Relaxed structures from a DFT study of these cases:
- a 2-atom Al cluster on Ru(0001), with a quarter layer of O in hcp hollows (2×2)
- a single Al adatom on Ru(0001), with a quarter layer of O in hcp hollows (2×2)
- a 3-atom Al cluster on Ru(0001), with a quarter layer of O in hcp hollows (2×2)
- a 4-atom Al cluster on Ru(0001), with a quarter layer of O in hcp hollows (2×2)
- a 5-atom Al cluster on Ru(0001), with a quarter layer of O in hcp hollows (2×2)
- a 6-atom Al cluster on Ru(0001), with a quarter layer of O in hcp hollows (2×2)

They can include metastable forms and reference structures, such as a clean host or a free molecule. Learned potentials proposed many of the starting structures, and made any amorphous part.

A slab (AlO4Ru64), relaxed in RPBE with the first 32 atoms held:
69
Lattice="10.788 0 0 -5.394 9.3427 0 0 0 26" pbc="T T F"
Ru -0.004 1.56 2
Ru 2.693 1.56 2
Ru 5.39 1.56 2
Ru 8.087 1.56 2
Ru -1.353 3.896 2
Ru 1.344 3.896 2
Ru 4.041 3.896 2
Ru 6.738 3.896 2
Ru -2.701 6.231 2
Ru -0.004 6.231 2
Ru 2.693 6.231 2
Ru 5.39 6.231 2
Ru -4.05 8.567 2
Ru -1.353 8.567 2
Ru 1.344 8.567 2
Ru 4.041 8.567 2
Ru 1.344 0.781 4.126
Ru 4.041 0.781 4.126
Ru 6.738 0.781 4.126
Ru 9.435 0.781 4.126
Ru -0.004 3.117 4.126
Ru 2.693 3.117 4.126
Ru 5.39 3.117 4.126
Ru 8.087 3.117 4.126
Ru -1.353 5.453 4.126
Ru 1.344 5.453 4.126
Ru 4.041 5.453 4.126
Ru 6.738 5.453 4.126
Ru -2.701 7.788 4.126
Ru -0.004 7.788 4.126
Ru 2.693 7.788 4.126
Ru 5.39 7.788 4.126
Ru 2.693 1.54 6.33
Ru 8.084 1.536 6.329
Ru -0.008 1.562 6.261
Ru 5.392 1.561 6.259
Ru -1.334 3.91 6.33
Ru 1.325 3.894 6.297
Ru 4.06 3.906 6.314
Ru 6.716 3.908 6.328
Ru -2.701 6.229 6.259
Ru -0.011 6.208 6.317
Ru 2.696 6.229 6.262
Ru 5.39 6.209 6.314
Ru -4.032 8.576 6.33
Ru -1.371 8.577 6.315
Ru 1.361 8.584 6.317
Ru 4.033 8.585 6.297
Ru 2.693 3.129 8.355
Ru 8.087 3.117 8.369
Ru 1.32 5.406 8.431
Ru -0.005 7.788 8.398
Ru 2.72 7.832 8.431
Ru 5.379 7.782 8.355
Ru 1.419 0.738 8.472
Ru 3.97 0.739 8.471
Ru 9.362 0.74 8.461
Ru 6.813 0.75 8.484
Ru -0.005 3.201 8.461
Ru 5.386 3.207 8.464
Ru -1.289 5.404 8.484
Ru 4.066 5.438 8.466
Ru 6.658 5.411 8.464
Ru -2.7 7.871 8.471
O -0.013 1.565 9.643
O 5.393 1.588 9.648
O -2.724 6.214 9.648
O 2.652 6.254 9.969
Al 1.151 7.121 10.558

A slab (AlO4Ru64), relaxed in PBEsol with the first 32 atoms held:
69
Lattice="10.788 0 0 -5.394 9.3427 0 0 0 26" pbc="T T F"
Ru -0.004 1.56 2
Ru 2.693 1.56 2
Ru 5.39 1.56 2
Ru 8.087 1.56 2
Ru -1.353 3.896 2
Ru 1.344 3.896 2
Ru 4.041 3.896 2
Ru 6.738 3.896 2
Ru -2.701 6.231 2
Ru -0.004 6.231 2
Ru 2.693 6.231 2
Ru 5.39 6.231 2
Ru -4.05 8.567 2
Ru -1.353 8.567 2
Ru 1.344 8.567 2
Ru 4.041 8.567 2
Ru 1.344 0.781 4.126
Ru 4.041 0.781 4.126
Ru 6.738 0.781 4.126
Ru 9.435 0.781 4.126
Ru -0.004 3.117 4.126
Ru 2.693 3.117 4.126
Ru 5.39 3.117 4.126
Ru 8.087 3.117 4.126
Ru -1.353 5.453 4.126
Ru 1.344 5.453 4.126
Ru 4.041 5.453 4.126
Ru 6.738 5.453 4.126
Ru -2.701 7.788 4.126
Ru -0.004 7.788 4.126
Ru 2.693 7.788 4.126
Ru 5.39 7.788 4.126
Ru -0.006 1.561 6.216
Ru 5.392 1.561 6.215
Ru 1.324 3.895 6.238
Ru -2.701 6.229 6.215
Ru 2.697 6.229 6.212
Ru 4.032 8.585 6.238
Ru 2.693 1.537 6.266
Ru 8.085 1.534 6.267
Ru -1.331 3.91 6.267
Ru 4.062 3.908 6.255
Ru 6.714 3.909 6.267
Ru -0.008 6.202 6.256
Ru 5.389 6.207 6.255
Ru -4.03 8.577 6.266
Ru -1.375 8.579 6.252
Ru 1.368 8.585 6.255
Ru 9.358 0.736 8.349
Ru 2.693 3.128 8.253
Ru 8.087 3.117 8.266
Ru -0.004 3.206 8.349
Ru 1.306 5.391 8.327
Ru -0.006 7.789 8.288
Ru 5.38 7.783 8.254
Ru 2.727 7.852 8.327
Ru 1.423 0.736 8.356
Ru 3.967 0.737 8.355
Ru 6.816 0.747 8.369
Ru 5.383 3.214 8.353
Ru -1.284 5.402 8.369
Ru 4.077 5.432 8.36
Ru 6.651 5.41 8.353
Ru -2.7 7.875 8.355
O -0.012 1.564 9.468
O 5.393 1.584 9.473
O -2.721 6.216 9.473
O 2.676 6.241 9.756
Al 1.178 7.106 10.357
